crystal  space group  case  theory  remark  isotropic hf interaction constant a of ⁶⁹Ga [MHz]  axial hyperfine coupling constant b of ⁶⁹Ga (with A∥ = a + 2b) [MHz]
wurtzite GaN  P63mc  Mn on Ga's site next to Sc on Ga's site, charge +1, spin 3/2, about Cs symmetry, nucleus: Ga with 4 N at 1.93 to 2.01 Å, 3.2 Å from the atom with the most spin, mean of 2 alike  PBEsol on HSE06 geometries  the isotropic part lacks core polarization  20.8  1.27